1. wurtzite AlN (P63mc), Be on Al's site next to Hf on Al's site, charge -1, spin 1/2, about C1 symmetry, nucleus: N with 4 Al at 1.87 to 1.90 Å, 3.5 Å from the atom with the most spin: hybrid DFT (HSE06) ¹⁴N isotropic hyperfine coupling constant 18.2 MHz, ¹⁴N anisotropic hyperfine constant b (A∥ = a + 2b) 1.25 MHz, e²Qq/h (¹⁴N) -0.11 MHz, electric field gradient asymmetry parameter 0.85, atomic spin population (Voronoi partitioning) 0.036 electrons, s-projected spin magnetization within the atom's PAW sphere 0.006 electrons
2. wurtzite GaN (P63mc), Ca on Ga's site, charge +1, spin 1, about Cs symmetry, nucleus: N with 4 Ga at 1.93 to 1.96 Å, 2.91 Å from the atom with the most spin, mean of 2 alike: PBEsol on HSE06 geometries ¹⁴N isotropic hyperfine coupling constant 0.78 MHz, ¹⁴N anisotropic hyperfine constant b (A∥ = a + 2b) 1.30 MHz, e²Qq/h (¹⁴N) 0.31 MHz, atomic spin population (Voronoi partitioning) 0.058 electrons
3. hexagonal BN, pair made of Al incorporated on the B sublattice and B on the N site (AlB–BN), at the measured lattice, charge -1, spin 1/2, about Cs symmetry, nucleus: N with 3 B at 1.42 to 1.53 Å, 2.62 Å from the atom with the most spin, mean of 2 alike: hybrid DFT (HSE06) ¹⁴N isotropic hyperfine coupling constant 6.55 MHz, ¹⁴N anisotropic hyperfine constant b (A∥ = a + 2b) 1.36 MHz, e²Qq/h (¹⁴N) -0.80 MHz, electric field gradient asymmetry parameter 0.43, atomic spin population (Voronoi partitioning) 0.024 electrons, s-projected spin magnetization within the atom's PAW sphere 0.002 electrons
4. beta-Si3N4, Os incorporated on the Si sublattice (OsSi), charge +2, spin 1, about Cs symmetry, nucleus: N with 2 Si at 1.80 Å and 1 Os at 1.89 Å, 1.89 Å from the atom with the most spin: PBEsol on HSE06 geometries (remark: the ground state is unsure) ¹⁴N isotropic hyperfine coupling constant 0.94 MHz, ¹⁴N anisotropic hyperfine constant b (A∥ = a + 2b) 4.79 MHz, e²Qq/h (¹⁴N) 1.33 MHz, atomic spin population (Voronoi partitioning) 0.239 electrons
5. Si2N2O (Cmc2_1), pair made of Al incorporated on the Si sublattice and N on the O site (AlSi–NO), charge 0, spin 1, about C1 symmetry, nucleus: N with 2 Si at 1.69 Å and 1 Al at 1.79 Å, 2.89 Å from the atom with the most spin, mean of 2 alike: r2SCAN on HSE06 geometries (remark: in a test radical the isotropic part was over 25% off the all-electron value) ¹⁴N isotropic hyperfine coupling constant 4.36 MHz, ¹⁴N anisotropic hyperfine constant b (A∥ = a + 2b) 1.92 MHz